DFT results

When the Si(001)/MoSi<sub>2</sub> interface, with interfacial Zn is calculated with r²SCAN, the interfacial energy γ is 1.75 J/m2. We ran r²SCAN on the Si(001)/α-FeSi<sub>2</sub> interface, with interfacial Sc and found that its interfacial energy γ is 0.67 J/m2. We ran r²SCAN on the 3C-SiC(001)/ZrGe<sub>2</sub> interface and found that its interfacial energy γ is 1.94 J/m2. When LaZn4 on Ge(111) is calculated with r²SCAN, the interfacial energy γ is 0.32 J/m2.